Calculated properties

Calculations on the C-vacancy pair (C_Si–V_Si) in alpha-quartz silicon dioxide (charge -3, spin 1/2, about C1 symmetry, nucleus: O with 2 Si at 1.59 to 1.64 Å, 4.84 Å from the atom with the most spin) with DFT-HSE06 (remark: HSE06, which gave the structure, may spread the hole too far) yield a net p spin on the atom (in its PAW sphere) of 0.011 electrons.